wurtzite ZnO with 8.33% of the anions replaced by S, Zn48O44S4 supercell, cell shape and volume relaxed to zero stress; HSE06 (remark: not checked against measurements); longitudinal sound speed along c at open circuit 6.41 km/s
wurtzite GaN co-doped with Be (25% of cation sites) and Ge (25% of cation sites), zero pressure, one Ga24Be12Ge12N48 SQS; PBEsol (remark: not checked against measurements); longitudinal sound speed along c at open circuit 8.41 km/s
wurtzite ZnO doped with 25% Ca on the cation sites, (0001) growth plane, +2% biaxial strain, disorder represented by a single quasi-random Zn36Ca12O48 supercell; r²SCAN (remark: not checked against measurements); longitudinal sound speed along c at open circuit 5.82 km/s